Computed values

ClF3 (space group Pnma) by BSE on r2SCAN -> Cl K-edge linear dichroism 1.89 Mb, BSE depth of the lowest-energy Cl K-edge XAS peak below the CBM 6.6 eV
ClF8As (space group C2/c) by BSE on r2SCAN -> Cl K-edge linear dichroism 2.06 Mb, BSE depth of the lowest-energy Cl K-edge XAS peak below the CBM 6.9 eV
(ClF2)(PF6) (space group Pcca) by BSE on r2SCAN -> Cl K-edge linear dichroism 1.32 Mb, BSE depth of the lowest-energy Cl K-edge XAS peak below the CBM 6.9 eV